First-principles data

Calculations on substitutional cadmium on the tantalum site (CdTa) in ferroelectric SrBi2Ta2O9 with r2SCAN meta-GGA (remark: this charge state isn't settled) yield a cadmium Bader net charge at a total defect charge of +3 of 1.38 e.